Computed values

With RPBE//rev-vdW-DF2, we obtain for the surface reaction Zn(C2H5)2F(ads) + MoO2F(ads) → MoO2(C2H5)F(ads) + Zn(C2H5)F(ads) on Mo(110) (remark: this method puts whole depositions too far uphill; a bond is so stretched that an adsorbate may be little more than its pieces) a reaction energy (each species adsorbed separately) of 0.13 eV.